Computed values

ordered Sc₀.₂₅In₀.₂₅Al₀.₅N (P3m1, trigonal) (at p = 4.5 GPa) was studied in r²SCAN, where its total (electronic + ionic) dielectric constant equals 10.3.